Relaxed structures from a DFT study of RuOF4 adsorbed on Ru(0001) precovered with 11.8 Si per nm²

They can include metastable forms and reference structures, such as a clean host or a free molecule. Learned potentials proposed many of the starting structures, and made any amorphous part.

A slab (F4ORu65Si12), relaxed in rev-vdW-DF2 with the first 32 atoms held:
82
Lattice="10.8425 0 0 -5.4212 9.3898 0 0 0 25" pbc="T T F"
Ru 0 1.565 6
Ru 2.711 1.565 6
Ru 5.421 1.565 6
Ru 8.132 1.565 6
Ru -1.355 3.912 6
Ru 1.355 3.912 6
Ru 4.066 3.912 6
Ru 6.777 3.912 6
Ru -2.711 6.26 6
Ru 0 6.26 6
Ru 2.711 6.26 6
Ru 5.421 6.26 6
Ru -4.066 8.607 6
Ru -1.355 8.607 6
Ru 1.355 8.607 6
Ru 4.066 8.607 6
Ru 1.355 0.783 8.138
Ru 4.066 0.783 8.138
Ru 6.777 0.783 8.138
Ru 9.487 0.783 8.138
Ru 0 3.13 8.138
Ru 2.711 3.13 8.138
Ru 5.421 3.13 8.138
Ru 8.132 3.13 8.138
Ru -1.355 5.477 8.138
Ru 1.355 5.477 8.138
Ru 4.066 5.477 8.138
Ru 6.777 5.477 8.138
Ru -2.711 7.825 8.138
Ru 0 7.825 8.138
Ru 2.711 7.825 8.138
Ru 5.421 7.825 8.138
Ru 0.014 1.569 10.183
Ru 2.737 1.574 10.233
Ru 8.115 1.573 10.206
Ru -1.347 3.911 10.219
Ru 1.372 3.901 10.217
Ru -2.717 6.265 10.23
Ru -0.012 6.253 10.243
Ru 2.714 6.257 10.248
Ru -4.082 8.576 10.23
Ru 4.107 8.569 10.216
Ru 5.424 1.592 10.294
Ru 4.088 3.921 10.314
Ru 6.752 3.898 10.276
Ru 5.396 6.267 10.287
Ru -1.353 8.607 10.276
Ru 1.365 8.61 10.271
Ru 9.501 0.8 12.228
Ru 1.361 0.796 12.265
Ru 0.018 3.092 12.319
Ru 1.274 5.447 12.307
Ru -1.384 5.461 12.337
Ru 4.054 0.765 12.394
Ru 6.813 0.778 12.38
Ru 2.651 3.085 12.427
Ru 8.222 3.085 12.375
Ru 6.809 5.506 12.394
Ru -2.699 7.821 12.37
Ru 0.011 7.812 12.437
Ru 2.726 7.871 12.373
Ru 3.949 5.511 12.638
Ru 5.457 3.098 12.843
Ru 5.444 7.898 12.798
Si -1.267 2.215 14.249
Si 7.327 4.093 14.217
Si 5.435 1.212 14.349
Si 1.302 2.151 14.273
Si 3.724 3.894 14.341
Si -0.3 6.13 14.325
Si 5.531 6.071 14.271
Si 2.188 6.357 14.281
Si -3.829 8.971 14.34
Si -1.374 8.487 14.409
Si 1.595 8.697 14.439
Si 3.991 9.1 14.36
O 7.454 3.979 15.825
F 3.112 3.926 15.927
Ru 5.447 3.906 15.931
F 5.461 1.788 15.977
F 5.506 6.12 15.952
F 5.331 4.1 17.812

A slab (F4ORu65Si12), relaxed in rev-vdW-DF2 with the first 32 atoms held:
82
Lattice="10.8425 0 0 -5.4212 9.3898 0 0 0 25" pbc="T T F"
Ru 0 1.565 6
Ru 2.711 1.565 6
Ru 5.421 1.565 6
Ru 8.132 1.565 6
Ru -1.355 3.912 6
Ru 1.355 3.912 6
Ru 4.066 3.912 6
Ru 6.777 3.912 6
Ru -2.711 6.26 6
Ru 0 6.26 6
Ru 2.711 6.26 6
Ru 5.421 6.26 6
Ru -4.066 8.607 6
Ru -1.355 8.607 6
Ru 1.355 8.607 6
Ru 4.066 8.607 6
Ru 1.355 0.783 8.138
Ru 4.066 0.783 8.138
Ru 6.777 0.783 8.138
Ru 9.487 0.783 8.138
Ru 0 3.13 8.138
Ru 2.711 3.13 8.138
Ru 5.421 3.13 8.138
Ru 8.132 3.13 8.138
Ru -1.355 5.477 8.138
Ru 1.355 5.477 8.138
Ru 4.066 5.477 8.138
Ru 6.777 5.477 8.138
Ru -2.711 7.825 8.138
Ru 0 7.825 8.138
Ru 2.711 7.825 8.138
Ru 5.421 7.825 8.138
Ru 0.01 1.557 10.243
Ru 2.703 1.552 10.215
Ru 5.432 1.56 10.244
Ru 8.125 1.568 10.212
Ru -1.35 3.904 10.212
Ru 1.355 3.944 10.212
Ru 4.077 3.918 10.225
Ru 6.775 3.915 10.232
Ru -2.71 6.272 10.232
Ru 0.037 6.269 10.232
Ru 2.728 6.268 10.288
Ru 5.413 6.251 10.298
Ru -4.077 8.587 10.28
Ru -1.344 8.581 10.256
Ru 1.353 8.602 10.28
Ru 4.08 8.584 10.275
Ru 4.041 0.791 12.297
Ru 9.477 0.873 12.294
Ru 2.662 3.095 12.265
Ru 5.42 3.108 12.342
Ru -1.345 5.463 12.271
Ru 1.366 0.809 12.428
Ru 6.767 0.856 12.405
Ru 0.013 3.121 12.36
Ru 8.166 3.143 12.351
Ru 6.85 5.438 12.432
Ru 1.355 5.451 12.444
Ru -2.708 7.814 12.406
Ru 4.11 5.361 12.613
Ru -0.04 7.795 12.553
Ru 5.432 7.78 12.566
Ru 2.702 7.869 12.562
Si 4.094 9.005 14.21
Si 5.295 1.578 14.276
Si -1.308 2.34 14.327
Si 1.407 2.405 14.296
Si 3.81 3.511 14.295
Si -2.463 4.715 14.278
Si -0.14 5.919 14.314
Si 2.783 6.243 14.296
Si -3.963 8.702 14.311
Si -1.393 8.746 14.313
Si 1.298 8.773 14.265
Si 5.687 5.839 14.43
F 5.807 4.798 15.711
Ru 5.082 7.694 15.733
O 3.355 6.557 15.774
F 1.487 8.708 15.865
F -3.942 8.96 15.998
F 4.884 7.796 17.596

A slab (F4ORu65Si12), relaxed in rev-vdW-DF2 with the first 32 atoms held:
82
Lattice="10.8425 0 0 -5.4212 9.3898 0 0 0 25" pbc="T T F"
Ru 0 1.565 6
Ru 2.711 1.565 6
Ru 5.421 1.565 6
Ru 8.132 1.565 6
Ru -1.355 3.912 6
Ru 1.355 3.912 6
Ru 4.066 3.912 6
Ru 6.777 3.912 6
Ru -2.711 6.26 6
Ru 0 6.26 6
Ru 2.711 6.26 6
Ru 5.421 6.26 6
Ru -4.066 8.607 6
Ru -1.355 8.607 6
Ru 1.355 8.607 6
Ru 4.066 8.607 6
Ru 1.355 0.783 8.138
Ru 4.066 0.783 8.138
Ru 6.777 0.783 8.138
Ru 9.487 0.783 8.138
Ru 0 3.13 8.138
Ru 2.711 3.13 8.138
Ru 5.421 3.13 8.138
Ru 8.132 3.13 8.138
Ru -1.355 5.477 8.138
Ru 1.355 5.477 8.138
Ru 4.066 5.477 8.138
Ru 6.777 5.477 8.138
Ru -2.711 7.825 8.138
Ru 0 7.825 8.138
Ru 2.711 7.825 8.138
Ru 5.421 7.825 8.138
Ru 0.017 1.588 10.25
Ru 2.709 1.556 10.231
Ru 8.12 1.57 10.199
Ru 1.352 3.914 10.222
Ru 4.083 3.94 10.24
Ru 6.768 3.892 10.198
Ru 5.384 6.25 10.225
Ru -2.702 6.275 10.219
Ru 4.067 8.593 10.233
Ru 5.423 1.555 10.255
Ru -1.341 3.9 10.255
Ru 0.004 6.265 10.251
Ru 2.75 6.276 10.274
Ru -4.053 8.601 10.257
Ru -1.333 8.581 10.277
Ru 1.374 8.595 10.314
Ru 9.49 0.874 12.267
Ru 2.699 3.105 12.276
Ru 6.797 5.448 12.258
Ru 1.359 0.796 12.398
Ru 4.042 0.786 12.365
Ru 6.78 0.841 12.407
Ru 5.429 3.11 12.37
Ru 8.119 3.126 12.358
Ru -1.409 5.465 12.354
Ru 1.367 5.456 12.362
Ru -2.733 7.806 12.437
Ru 5.464 7.814 12.383
Ru 0.018 7.769 12.574
Ru 2.794 7.921 12.621
Ru 0.037 3.121 12.67
Ru 4.121 5.434 12.78
Si -0.061 5.022 14.208
Si -1.419 8.626 14.242
Si 5.349 1.564 14.302
Si 9.325 2.246 14.341
Si 1.68 2.275 14.341
Si 3.912 3.562 14.318
Si 7.982 4.709 14.253
Si 5.887 6.195 14.335
Si 2.474 6.284 14.254
Si 1.451 8.859 14.348
Si 4.36 9.062 14.267
Si -4.096 8.567 14.426
O -0.127 5.43 15.77
F 2.612 6.252 15.938
Ru 0.671 7.251 15.877
F -1.276 8.171 15.89
F 1.915 9.243 15.944
F 0.854 7.258 17.754

A slab (Ru64Si12), relaxed in rev-vdW-DF2 with the first 32 atoms held:
76
Lattice="10.8425 0 0 -5.4212 9.3898 0 0 0 25" pbc="T T F"
Ru 0 1.565 6
Ru 2.711 1.565 6
Ru 5.421 1.565 6
Ru 8.132 1.565 6
Ru -1.355 3.912 6
Ru 1.355 3.912 6
Ru 4.066 3.912 6
Ru 6.777 3.912 6
Ru -2.711 6.26 6
Ru 0 6.26 6
Ru 2.711 6.26 6
Ru 5.421 6.26 6
Ru -4.066 8.607 6
Ru -1.355 8.607 6
Ru 1.355 8.607 6
Ru 4.066 8.607 6
Ru 1.355 0.783 8.138
Ru 4.066 0.783 8.138
Ru 6.777 0.783 8.138
Ru 9.487 0.783 8.138
Ru 0 3.13 8.138
Ru 2.711 3.13 8.138
Ru 5.421 3.13 8.138
Ru 8.132 3.13 8.138
Ru -1.355 5.477 8.138
Ru 1.355 5.477 8.138
Ru 4.066 5.477 8.138
Ru 6.777 5.477 8.138
Ru -2.711 7.825 8.138
Ru 0 7.825 8.138
Ru 2.711 7.825 8.138
Ru 5.421 7.825 8.138
Ru 0.01 1.572 10.207
Ru 2.729 1.583 10.23
Ru 8.119 1.578 10.222
Ru -1.35 3.911 10.234
Ru 1.367 3.894 10.224
Ru -2.709 6.271 10.214
Ru -0.016 6.265 10.239
Ru 2.714 6.262 10.23
Ru -4.081 8.577 10.243
Ru 4.098 8.572 10.236
Ru 5.43 1.572 10.266
Ru 4.087 3.907 10.286
Ru 6.758 3.896 10.267
Ru 5.415 6.278 10.255
Ru -1.35 8.595 10.272
Ru 1.36 8.591 10.282
Ru 1.366 0.808 12.297
Ru 9.489 0.805 12.265
Ru 1.311 5.449 12.298
Ru -1.395 5.462 12.349
Ru 6.811 5.479 12.347
Ru 4.048 0.777 12.357
Ru 6.81 0.77 12.374
Ru 0.004 3.101 12.385
Ru 2.677 3.124 12.421
Ru 8.179 3.117 12.379
Ru 4.04 5.486 12.425
Ru -2.719 7.813 12.372
Ru 2.734 7.812 12.431
Ru 0.005 7.808 12.535
Ru 5.417 3.116 12.711
Ru 5.44 7.849 12.866
Si 5.43 1.29 14.329
Si 1.36 2.199 14.316
Si 9.499 2.243 14.296
Si 7.127 4.012 14.332
Si -0.143 5.983 14.297
Si 2.379 6.132 14.324
Si 3.825 4.05 14.441
Si 5.573 5.939 14.364
Si -1.431 8.608 14.359
Si 1.527 8.604 14.434
Si -3.849 8.97 14.357
Si 3.922 9.068 14.364
